Simulation summary

Formula & Symmetry & Case & Theory & Remark & Result \\
\hline
NbS (niobium(II) sulfide) & P$\bar{6}$m2, #187 & - & r2SCAN meta-GGA & - & density 6.64 g/cm^3; E$_{hull}$ (compound itself excluded from the hull) 83 meV atom⁻¹; energy of cohesion 5.76 eV per atom; electronic density of states at the Fermi level N(E$_F$) 0.63 per eV per atom \\
KZnN & P63/mmc & - & r2SCAN meta-GGA & - & density 4.00 g/cm^3; E$_{hull}$ (compound itself excluded from the hull) 116 meV atom⁻¹; energy of cohesion 2.40 eV per atom \\
ZrTi$_4$C$_5$ & C2/m, #12 & - & r2SCAN meta-GGA & - & computed bandgap energy 0.00 eV \\
K$_4$Sr$_{28}$Sn$_{11}$Bi$_{28}$ & P23, #195 & temperature: 300 & r2SCAN+rVV10 & - & lattice contribution to the c-axis thermal conductivity at 300 K from Boltzmann transport theory at the r2SCAN level 0.29 W/m-K \\
CaCr$_3$O$_4$ & Pm$\bar{3}$n, #223 & - & r2SCAN+U & - & E$_f$ -2.26 eV per atom \\
Cu$_2$Ag$_6$Zn$_3$Si$_2$ & P$\bar{4}$3m, #215 & - & r2SCAN meta-GGA & - & percentage of the positive CTE contribution offset by negative-Grüneisen modes at 300 K (r2SCAN) 0.00 %; mean linear thermal expansion coefficient at 300 K within the full quasi-harmonic approximation (r2SCAN) 26.1 ppm/K; abs(mean α$_L$ − 21 × 10⁻⁶/K) at 300 K (r²SCAN) 0.6 ppm/K \\
Dy2Ni3P3O & P4/nmm & - & r2SCAN meta-GGA & 4f moments left out & total magnetic moment per atom 0.00 Bohr magnetons per atom \\
La$_2$Ir$_3$Al & R$\bar{3}$m, #166 & - & r2SCAN meta-GGA & - & atomic volume 19.2 Å³/atom \\